According to ωB97M-V//r2SCAN+rVV10, the reaction O-H* + Si(nPr)(OMe)3 → O-Si(nPr)(OMe)2* + MeOH (Si(nPr)(OMe)3 = trimethoxy(propyl)silane) on amorphous SiO2 with 4.1 OH per nm² (1.45 nm² cell) (remark: r2SCAN+rVV10 missed its lab check on barriers; one patch of a glass that a learned potential made; the slab has a lower form) has a surface reaction barrier starting from the adsorbed state of 1.46 eV and a transition-state energy relative to the separated reactants of -0.01 eV.
At the ωB97M-V//r2SCAN+rVV10 level, the reaction N-H* + Hf(NMe2)4 → N-Hf(NMe2)3* + HNMe2 (Hf(NMe2)4 = tetrakis(dimethylamido)hafnium) on amorphous Si3N4 with 4.3 × 10¹⁴ F/cm² and 4.3 × 10¹⁴ NH/cm² (1.16 nm² surface unit cell) (remark: r2SCAN+rVV10 missed its lab check on barriers; crowded by its periodic images; its edge-sharing tetrahedra may be unusually reactive; one patch of a glass that a learned potential made; the slab has a lower form) shows a surface reaction barrier starting from the adsorbed state of 0.68 eV and a transition-state energy relative to the separated reactants of -0.86 eV.
At the HSE06-D3(BJ)//r2SCAN+rVV10 level, the reaction Si-H* + GeCl4 → Si-GeCl3* + HCl on Si(100)-(2×1), with one H on each dimer atom (1.18 nm² cell) (remark: r2SCAN+rVV10 missed its lab check on barriers; other bonds change too) shows a surface reaction barrier starting from the adsorbed state of 1.63 eV and a transition-state energy relative to the separated reactants of 1.14 eV.
At the optB88-vdW//r2SCAN+rVV10 level, the reaction O-H* + InMe3 → O-InMe2* + CH4 (InMe3 = trimethylindium) on amorphous HfO2 with 6.7 OH per nm² (1.19 nm² cell) (remark: r2SCAN+rVV10 missed its lab check on barriers; one patch of a glass that a learned potential made) shows a surface reaction barrier starting from the adsorbed state of 0.42 eV and a transition-state energy relative to the separated reactants of -0.74 eV.